Calculated properties

| Compound | Space group | System | measured | Theory | Remark | Result |
|---|---|---|---|---|---|---|
| pyrochlore Ca2Ru2O7 | - | Os_Ru defect, 1 in 8 | - | PBEsol | doubtful: the cells may be in different spin or electronic states, so their differences needn't come from the stated change | density of electronic states g(E) within roughly 0.4 eV on either side of the Fermi level 0.581 states/eV per atom |
| 1T-NbSe2 | - | Sb_Nb defect, 1 in 9 | - | rVV10 | - | density of electronic states g(E) within roughly 0.4 eV on either side of the Fermi level 0.530 states/eV per atom |
| VPd5 | Cmmm | (100) surface, 7.7 Å film | - | LDA | - | net magnetization 0.2 μB/atom |
| (11-20)-oriented Sc2TeS surface | R3m | 5.6 Å film | - | PBEsol | - | vacuum work function 3.6 eV |
| Li6CoO4 | P42/nmc | Zn substituting for Li (site 2 of 2), 1 in 24 | - | PBEsol | doubtful: this method may have relaxed the cell to another structure than the given one | largest on-site spin moment 2.239 Bohr magnetons |
| FeGa3 | P42/mnm | Hf substituting for Ga (2-fold site), 1 in 24 | - | r²SCAN+rVV10 | doubtful | net spin magnetisation per cell 1 Bohr magnetons; largest on-site spin moment 0.724 Bohr magnetons |
| Mg2Zn5O7 | C2/m | Al substituting for Zn (site 1 of 3), 1 in 15 | - | r²SCAN+D3(BJ) | - | calculated maximum gap around the Fermi energy 2.299 eV; calculated HOMO-LUMO gap 0.000 eV |
| Ti4Pt4GeSi3 | I-42m | Cu_i⁰ defect, 24-atom cell | - | HSE06 | - | calculated maximum gap around the Fermi energy 1.328 eV; calculated HOMO-LUMO gap 0.000 eV |
| Rh3Mg2Ga | P4/mmm | - | - | PBEsol | - | density of electronic states g(E) within roughly 0.4 eV on either side of the Fermi level 0.462 states/eV per atom |
| VAu | P21/m | - | - | r²SCAN+SOC | - | atomic volume 15 Å³/atom |
| TaPbSeS | C2/m | - | - | SG4 | doubtful: it includes the strain energy of another functional's geometry | ΔE_mix vs. P63/mmc TaPbSe2 and P63/mmc TaPbS2 4.717 meV atom⁻¹ |
| (11-20)-oriented LaAg2Sn surface | P63/mmc | 11.9 Å film | - | MACE-MPA-0 (machine-learned potential) | - | surface energy σ 0.8 J m⁻² |
| PtS | P42/m | Zn substituting for Pt (site 3 of 3), 1 in 16 | undoped PtS (P42/mmc): optical gap = 0.8 eV (300 K, direct) | CAM-B3LYP | - | calculated maximum gap around the Fermi energy 4.104 eV; calculated HOMO-LUMO gap 4.104 eV |
| La2AsSe | I41/amd | - | - | HSE06 | - | calculated band gap 0.0 eV |
| (110)-oriented Y3ZnGa2 surface | P4/mmm | 5.0 Å film | - | PBEsol | - | surface energy σ 1.2 J m⁻² |
| Ba2In2O5 | C2/m | Ga_In defect, 1 in 8 | - | PBEsol | - | ΔE_sub -0.8 eV |